Task: estimate the r²SCAN+rVV10 result for amorphous Ge34As15Se51 (remark: a learned potential made the glass; this method failed its lab check; its conductivities tend to be low).
Answer: Allen–Feldman thermal conductivity κAF at T = 100 K 0.148 W/(m K), Allen–Feldman thermal conductivity κAF at T = 150 K 0.159 W/(m K), Allen–Feldman thermal conductivity κAF at T = 200 K 0.164 W/(m K), Allen–Feldman thermal conductivity κAF at T = 250 K 0.166 W/(m K), Allen–Feldman thermal conductivity κAF at T = 400 K 0.169 W/(m K) and Allen–Feldman thermal conductivity κAF at T = 500 K 0.170 W/(m K)

Q: What does r²SCAN+rVV10 give for Se-Ga-S-Ge glass (23 at.% Ga, 13 at.% S and 10 at.% Ge, balance Se) (remark: a learned potential made the glass)?
A: The density ρ is 4.23 g/cm³.

Task: estimate the DFT-HSE06 result for titanium at an interstitial site in HfO2 glass (mean over sites) (remark: this method failed its lab check; a learned potential made the glass).
Answer: (4+/3+) thermodynamic transition level above the valence band edge 2.80 eV, (4+/3+) thermodynamic transition level below the conduction band edge 2.86 eV, (3+/2+) thermodynamic transition level above the valence band edge 3.89 eV, (3+/2+) thermodynamic transition level below the conduction band edge 1.77 eV, (2+/+) thermodynamic transition level above the valence band edge 4.46 eV and (2+/+) thermodynamic transition level below the conduction band edge 1.20 eV

Task: estimate the r²SCAN+rVV10 result for hafnium yttrium aluminum lanthanum oxide glass (Y/(Hf+Y+Al+La) = 0.2, Al/(Hf+Y+Al+La) = 0.17, La/(Hf+Y+Al+La) = 0.15) (remark: a learned potential made the glass).
Answer: mean Born effective charge of aluminum 2.87 e, mean Born effective charge of hafnium 4.79 e, mean Born effective charge of lanthanum 4.17 e, mean Born effective charge of oxygen -2.41 e and mean Born effective charge of yttrium 3.86 e

Task: estimate the r²SCAN+rVV10 result for tantalum hafnium oxide glass (Hf/(Ta+Hf) = 0.48) (remark: a learned potential made the glass).
Answer: Cahill-Watson-Pohl minimum thermal conductivity at T = 300 K 0.82 W/(m K), κ_min (Cahill-Pohl, high-T limit) 0.89 W/(m K), longitudinal wave velocity 4.21 km/s and shear wave speed 2.30 km/s

Q: What does r²SCAN+rVV10 give for indium gallium zinc zirconium oxide glass (Ga/(In+Ga+Zn+Zr) = 0.28, Zn/(In+Ga+Zn+Zr) = 0.2, Zr/(In+Ga+Zn+Zr) = 0.06) (remark: a learned potential made the glass; this method failed its lab check; its conductivities tend to be low)?
A: The κAF at 300 K is 0.797 W/(m K) and the thermal diffusivity a (T = 300 K) is 0.314 mm²/s.

Q: What does r²SCAN+rVV10 give for amorphous Zr61Hf39 oxynitride with 50% N (remark: a learned potential made the glass; this method failed its lab check; its conductivities tend to be low)?
A: The Allen–Feldman thermal conductivity κAF at T = 600 K is 1.03 W/(m K).

Q: What does r²SCAN+rVV10 give for amorphous C43H29N15Si13 at 1.940 g/cm³ (remark: a learned potential made the glass; this method failed its lab check; its conductivities tend to be low)?
A: The κAF at 300 K is 0.823 W/(m K) and the thermal diffusivity a (T = 300 K) is 0.476 mm²/s.